Computed values

triclinic Mo4SSe3Te4 in P1, neutral Se_Te (site 1 of 4), 24-atom supercell, referenced to the pure elements | rev-vdW-DF2 (remark: doubtful: it includes the strain energy of another functional's geometry) | defect formation energy: -0.71 eV
(11-20)-oriented trigonal CaZn2Bi2 surface in P-3m1, thickness t = 9.1 Å | DFT-PBEsol | surface energy γ: 0.43 J m-2
tetragonal Mn2AgAl3 in P4/mmm | PET-OMat-S (machine-learned potential) (remark: without LO-TO splitting) | highest Γ-point phonon frequency: 321 cm-1
cubic La2O3 in Ia-3, Eu substituting for La (site 1 of 2), 1 in 16 | hybrid DFT (HSE06) (remark: doubtful) | calculated largest energy gap near the Fermi level: 3.602 eV [experiment: La2O3 (C-form, Ia-3): optical gap = 5.6 eV (film, onset of strong absorption, UV absorption edge)]
(11-20)-oriented hexagonal ScAuIn surface in P-6m2, thickness t = 11.6 Å | DFT (LDA) (remark: doubtful: it includes the strain energy of another functional's geometry) | surface energy γ: 1.54 J m-2
(100)-oriented tetragonal RuZn3 surface in I4/mmm, thickness t = 7.4 Å | hybrid DFT (HSE06) | density of states N(E) averaged over approximately E_F ± 0.2 eV: 0.417 states/eV per atom
ordered In0.75Ga0.25Se, nanosheet | SCAN (remark: doubtful: it includes the strain energy of another functional's geometry) | ΔE_f: -0.61 eV atom⁻¹
tetragonal In4N2PAs in P-42m | DFT (LDA) | calculated HOMO-LUMO gap: 0.000 eV
rhombohedral TiVMo2O6 in R3, Nb_Ti, 1/4 substitution | DFT (r2SCAN) (remark: doubtful: the cells may differ in a second way, such as a distortion that only some of them made, so their differences needn't come from the stated change) | substitutional energy: 1.16 eV
tetragonal SrYSb in I4/mmm | PET-MAD-S 1.6 (machine-learned potential) | ΔE_f: -1.03 eV atom⁻¹
cubic NbWMn4 in F-43m, Mo_W, 1/4 substitution | DFT-PBEsol (remark: doubtful) | cell spin magnetic moment: 1.265 Bohr magnetons
(100)-oriented orthorhombic YPdAs surface in Pnma, thickness t = 6.9 Å | HISS+SOC (remark: doubtful: it includes the strain energy of another functional's geometry) | surface energy γ: 1.45 J m-2
orthorhombic AgGa2AsS2 in F222 | DFT-PBEsol | G_VRH: 27.04 GPa | Young's modulus (Voigt–Reuss–Hill average): 71.88 GPa | VRH Poisson's ratio: 0.329 | longitudinal wave velocity of the polycrystalline aggregate: 4.633 km s⁻¹ | transverse sound velocity v_t of the polycrystalline aggregate: 2.338 km s⁻¹ | Θ_D (elastic): 280.2 K
In2Se5 in P1, Bi substituting for Se (site 4 of 5), 1 in 20 | OFR2 (remark: doubtful: it includes the strain energy of another functional's geometry) | substitutional energy: 0.75 eV
trigonal Hf2TiCN2 in P-3m1 | LAK | density of states N(E) averaged over approximately E_F ± 0.4 eV: 0.322 states/eV per atom
MoPO4 in Cmcm | evGW@r2SCAN (remark: not the ground state) | calculated largest energy gap near the Fermi level: 3.808 eV | calculated HOMO-LUMO gap: 3.808 eV